Ni23Ge6Se4 (Amm2, #38); r2SCAN+rVV10; absolute DOS spin polarization at E_F 1 %